Relaxed structures from a DFT study of the aqueous cleavage of the Al-N bond of Al(NH2)2(NH3)-NHAl(NH2)2(NH3) (a cluster model of AlN) by HF with H3O⁺; 3 further explicit waters, its parts already together

They can include metastable forms and fragments. Learned potentials proposed many of the starting structures.

The reactants' complex (2 Al, 1 F, 25 H, 7 N and 4 O atoms, charge +1, singlet), relaxed in B3LYP-D4 in a continuum of water:
39
pbc="F F F"
N 1.016 0.363 -2.373
Al 1.4 -1.195 -1.234
N 2.927 -0.125 -0.381
N -0.171 -2.162 -2.106
N 0.499 -1.135 0.455
Al -0.233 0.595 1.253
N -0.496 -0.485 3.059
N -2.137 -0.026 0.769
N -1.066 2.178 2.377
F -2.543 -0.845 -1.885
O 1.472 1.08 1.783
O -0.282 1.66 -0.277
O -2.27 1.736 -2.144
O 2.58 -2.422 -1.734
H 0.49 0.995 -1.723
H 0.422 0.197 -3.19
H 2.548 0.481 0.375
H 3.6 -0.756 0.062
H -1.087 -1.656 -2.027
H -0.314 -3.087 -1.691
H -0.016 -2.33 -3.104
H 1.174 -1.448 1.16
H 1.837 0.876 -2.705
H -1.315 -0.21 3.609
H -2.501 -0.777 1.36
H -2.817 0.735 0.847
H -0.978 3.061 1.868
H -2.06 2.082 2.604
H -0.586 2.316 3.271
H 3.472 0.462 -1.019
H 0.316 -0.334 3.664
H -0.239 -1.843 0.492
H 1.62 2.029 1.877
H -2.43 0.754 -2.129
H 0.27 2.448 -0.191
H -2.225 -0.365 -0.21
H -1.56 1.832 -1.461
H 2.254 -3.18 -2.236
H -0.573 -1.498 2.935

An intermediate (2 Al, 1 F, 25 H, 7 N and 4 O atoms, charge +1, singlet), relaxed in B3LYP-D4 in a continuum of water:
39
pbc="F F F"
N 1.354 -0.722 -2.543
Al 0.175 -1.263 -0.895
N -1.384 -1.501 -2.322
N 0.522 -3.305 -1.364
N -0.372 0.637 -0.673
Al -0.077 1.874 0.877
N -0.06 0.34 2.247
N 1.945 1.56 0.61
N 0.463 3.132 2.481
F -0.004 3.34 -0.178
O 1.773 -1.227 0.044
O -1.888 2.073 1.284
O -3.18 -0.303 1.007
O -0.952 -1.778 0.487
H 0.843 -0.343 -3.345
H 2.005 0.012 -2.25
H -1.705 -0.615 -2.722
H -2.201 -1.917 -1.869
H 0.969 -3.478 -2.269
H -0.327 -3.876 -1.359
H 1.145 -3.712 -0.663
H -0.042 1.177 -1.478
H 1.938 -1.477 -2.91
H 0.846 0.138 2.676
H 2.562 1.789 1.393
H 2.294 2.086 -0.194
H 0.974 3.951 2.142
H 1.044 2.71 3.211
H -0.373 3.489 2.949
H -1.161 -2.104 -3.119
H -0.709 0.52 3.016
H -1.389 0.659 -0.787
H 1.698 -1.618 0.924
H -2.413 -0.899 0.807
H -2.31 2.74 0.727
H 2.066 0.55 0.398
H -2.755 0.591 1.112
H -0.94 -2.701 0.768
H -0.374 -0.529 1.781

The products' complex (2 Al, 1 F, 25 H, 7 N and 4 O atoms, charge +1, singlet), relaxed in B3LYP-D4 in a continuum of water:
39
pbc="F F F"
N 0.656 1.968 -3.376
Al 0.802 1.79 -1.292
N -1.115 0.969 -1.362
N -0.153 3.656 -1.219
N 1.472 -0.156 -1.526
Al -0.606 -1.654 1.691
N 0.1 -3.611 1.934
N 1.356 -0.984 1.855
N -2.462 -2.547 1.339
F -0.264 -1.866 -0.087
O 0.859 1.687 0.533
O -0.877 -1.659 3.52
O -1.262 0.059 1.39
O 2.473 2.528 -1.494
H 1.259 1.306 -3.872
H 0.97 2.896 -3.672
H -1.856 1.633 -1.6
H -1.343 0.587 -0.426
H -0.702 3.934 -2.038
H 0.545 4.391 -1.082
H -0.786 3.713 -0.417
H 0.876 -0.833 -1.02
H -0.281 1.846 -3.771
H 1.035 -3.654 2.347
H 1.661 -0.884 2.825
H 2.043 -1.586 1.394
H -2.47 -3.135 0.502
H -2.794 -3.129 2.112
H -3.178 -1.831 1.192
H -1.212 0.195 -2.024
H -1.847 0.394 2.081
H 2.409 -0.232 -1.123
H -0.499 -4.169 2.548
H 0.081 1.241 0.926
H -0.994 -0.778 3.896
H 1.436 -0.055 1.415
H 1.554 -0.499 -2.487
H 2.955 2.579 -0.659
H 0.157 -4.112 1.044

The reactants' complex (2 Al, 1 F, 25 H, 7 N and 4 O atoms, charge +1, singlet), relaxed in B3LYP-D4 in a continuum of water:
39
pbc="F F F"
N 1.948 -0.367 -3.274
Al 1.077 -0.71 -1.421
N 2.25 0.827 -0.719
N -0.224 -2.097 -2.24
N 0.206 -0.874 0.361
Al -0.5 0.636 1.461
N -0.834 -0.756 3.029
N -2.421 0.185 0.815
N -1.327 1.989 2.854
F -2.498 -0.442 -1.985
O 1.215 0.998 2.063
O -0.551 1.994 0.165
O -0.246 0.65 -1.959
O 2.395 -1.962 -1.14
H 1.724 0.558 -3.649
H 1.676 -1.038 -3.997
H 2.051 0.978 0.286
H 3.246 0.61 -0.801
H -1.196 -1.746 -2.2
H -0.193 -2.973 -1.714
H -0.039 -2.35 -3.214
H 0.915 -1.312 0.957
H 2.968 -0.422 -3.217
H -1.67 -0.586 3.596
H -2.866 -0.6 1.298
H -3.06 0.977 0.928
H -1.208 2.949 2.523
H -2.329 1.873 3.028
H -0.875 1.944 3.772
H 2.11 1.729 -1.182
H -0.042 -0.737 3.676
H -0.52 -1.592 0.297
H 1.348 1.862 2.473
H -1.18 0.252 -2.045
H -0.356 1.291 -1.163
H -2.444 -0.051 -0.195
H 0.155 2.643 0.278
H 2.201 -2.607 -0.448
H -0.909 -1.723 2.703
